{"formula": "Ca3Mn2N4", "sg": "C2/m", "case": "no spin", "xc": "vdW-DF-cx", "remark": "doubtful: it includes the strain energy of another functional's geometry", "energy relative to the ferromagnetic start [meV per Mn atom]": -3.07}